Simulation summary

- β-Si3N4(10-10) with 4.5 × 10¹⁴ NH2/cm² and 4.5 × 10¹⁴ NH/cm², etch step (*N)Si(OH)3 + H2O(g) + H2O(g) → *NH + H2O(g) + Si(OH)4(g) (H2O breaking the last Si-N back bond, with a second H2O as the proton's relay; once the site has reacted with 2 H2O; the site also has a dative bond to *NH2), in-plane cell area of 1.32 nm²: HSE06-D3(BJ)//r²SCAN+rVV10 (remark: not checked against measurements) ΔE_ads of the co-adsorbed reactant pair (negative if favorable) -1.32 eV, net energy change from isolated reactants to isolated products -0.09 eV, energy change on forming the adsorbed products from the separated reactants -1.68 eV, energy cost of releasing both volatile products from the surface into the gas phase 1.60 eV
- α-cristobalite SiO2(101) surface with 4.9 single silanol groups/nm², reaction O-La(iPrCp)2* + H2O + H2O → O-La(iPrCp)(OH)* + iPrCpH + H2O (co-reactant's ligand exchange; following O-H* + La(iPrCp)3 → O-La(iPrCp)2* + iPrCpH; the grafted La is bonded to two O and two OH of the surface), simulation cell of area 1.63 nm²: HSE06-D3(BJ)//r²SCAN+rVV10 (remark: not checked against measurements) pre-reaction co-adsorption energy of both molecules, negative if bound -1.61 eV, net energy change from isolated reactants to isolated products 0.49 eV, energy of reaction ΔEr at the most favourable site studied (reactants and products both separated) 0.46 eV, pre-desorption reaction energy E_rxn (vs. separated reactants) -0.98 eV, desorption energy for both volatile products 1.47 eV